Calculated properties

Q: What does r²SCAN ΔSCF on r²SCAN+rVV10 geometries give for a C atom (bonded to H and 2 C, and to 2 Mo of the surface) of intact adsorbed CoCp2 on bare Mo(110) (coverage 0.89 per nm²) (remark: its lab check passed, but had no case like this; partly dissociated, with a bond stretched by over 18%)?
A: The carbon 1s electron binding energy below the Fermi level after calibration against a single experimental peak is 284.09 eV.

Task: estimate the HSE06 ΔSCF on r²SCAN+rVV10 geometries result for a C atom (bonded to 3 H and In; one of 3 alike) of intact adsorbed InMe3 on β-Si3N4 (0001) facet functionalized with NH2 at 6.0/nm² and NH at 6.0/nm² (0.67 nm⁻² coverage) (remark: its lab check passed, but had no case like this).
Answer: C 1s core-electron binding energy (CEBE) from the adsorbate-free substrate's vacuum level on a scale anchored to one measured line 287.20 eV

Q: What does PBEsol ΔSCF on r²SCAN+rVV10 geometries give for a C atom (in C4H12N2Si; bonded to 3 H and N; one of 4 alike) of reacted SiH2(NMe2)2 (split into C4H13N2Si (on Ru) and H (on Ru)) on clean Ru(0001) surface (0.99 nm⁻² coverage) (remark: its lab check passed, but had no case like this; other products may be lower; the hole is probably overscreened in this small cell; a charge-transfer final state, so the main line may lie higher)?
A: The carbon 1s electron binding energy below the Fermi level after calibration against a single experimental peak is 285.62 eV.

Q: What does RPBE ΔSCF on r²SCAN+rVV10 geometries give for a C atom (bonded to H and 2 C, and to Si of the surface; one of 3 alike) of intact adsorbed benzene on clean NiSi(010) surface (indexed in Pnma with b as the shortest axis) (0.89 nm⁻² coverage) (remark: its lab check passed, but had no case like this; the thin slab distorts; the surface is metastable, as it has a lower form)?
A: The carbon 1s electron binding energy below the Fermi level after calibration against a single experimental peak is 284.55 eV.

Task: estimate the r²SCAN ΔSCF on r²SCAN+rVV10 geometries result for a C atom (bonded to H and 2 C, and to 2 W of the surface; one of 2 alike) of intact adsorbed (2,4-dimethylpentadienyl)(ethylcyclopentadienyl)ruthenium on clean W(110) surface (0.88 nm⁻² coverage) (remark: its lab check passed, but had no case like this; partly dissociated, with a bond stretched by over 18%).
Answer: carbon 1s electron binding energy below the Fermi level after calibration against a single experimental peak 284.35 eV

Q: What does PBEsol ΔSCF on r²SCAN+rVV10 geometries give for a C atom (bonded to 2 H and O, and to Ni of the surface) of intact adsorbed HCHO on pristine NiAl (110) facet (1.08 nm⁻² coverage) (remark: its lab check passed, but had no case like this)?
A: The carbon 1s electron binding energy below the Fermi level after calibration against a single experimental peak is 284.53 eV.

Task: estimate the RPBE ΔSCF on r²SCAN+rVV10 geometries result for a C atom (bonded to 3 H and C) of intact adsorbed EtSH on clean Ir(111) surface (0.98 nm⁻² coverage) (remark: its lab check passed, but had no case like this).
Answer: carbon 1s electron binding energy below the Fermi level after calibration against a single experimental peak 284.53 eV

Q: What does HSE06 ΔSCF on r²SCAN+rVV10 geometries give for a C atom (in C10H31N5Ta; bonded to 3 H and N; one of 10 alike) of reacted Ta(NMe2)5 (turned into C10H31N5Ta (with H from the slab, on O)) on OH-terminated amorphous SiO2 (4.1 OH nm⁻²) (0.69 nm⁻² coverage) (remark: its lab check passed, but had no case like this; one small patch, and a learned potential made the glass; the surface is metastable, as it has a lower form; other products may be lower)?
A: The C 1s core-electron binding energy (CEBE) from the adsorbate-free substrate's vacuum level on a scale anchored to one measured line is 290.66 eV.

Task: estimate the PBEsol ΔSCF on r²SCAN+rVV10 geometries result for a C atom (in C4F2; bonded to F and 2 C) of reacted hexafluorobutadiene (split into C4F2 (on N and Ta) and 4 × F (on Ta)) on bare cubic TaN(100), distorted (coverage 0.65 per nm²) (remark: its lab check passed, but had no case like this; the thin slab distorts; the surface is metastable, as it has a lower form; the slab is probably too thin, so it may be 0.4 eV off; other products may be lower).
Answer: carbon 1s electron binding energy below the Fermi level after calibration against a single experimental peak 286.15 eV

Q: What does HSE06 ΔSCF on r²SCAN+rVV10 geometries give for a C atom (bonded to 3 H and C; one of 2 alike) of gaseous acetone (in the isolated-molecule limit)?
A: The C 1s core-electron binding energy (CEBE) relative to vacuum after calibration to a single measured line is 291.17 eV and the C 1s binding energy shift relative to C bonded to 4 H in gas-phase CH4 is 0.32 eV.

Task: estimate the RPBE ΔSCF on r²SCAN+rVV10 geometries result for a C atom (bonded to 2 H, C and S) of intact adsorbed EtSH on clean Cu(111) surface (1.14 nm⁻² coverage) (remark: its lab check passed, but had no case like this).
Answer: carbon 1s electron binding energy below the Fermi level after calibration against a single experimental peak 285.41 eV

Q: What does r²SCAN ΔSCF on r²SCAN+rVV10 geometries give for a C atom (bonded to 3 H and N; one of 2 alike) of gaseous 2-dimethylaminoethanol (Hdmae) (in the isolated-molecule limit)?
A: The C 1s core-electron binding energy (CEBE) relative to vacuum after calibration to a single measured line is 291.48 eV, the C 1s binding energy shift relative to C bonded to 4 H in gas-phase CH4 is 0.64 eV, the C 1s binding-energy shift excluding final-state relaxation, relative to C coordinated to 4 H in gaseous CH4 is 1.24 eV and the C 1s core-level shift minus its initial-state part, relative to C bonded to 4 H in gas-phase CH4 is -0.60 eV.